First-principles data

According to PBEsol, cubic Ge3As4 [I-43d, No. 220] (-1.6% biaxial strain in the (001) plane) has a lowest optical phonon at the zone centre (negative if imaginary) of 38.03 cm⁻¹.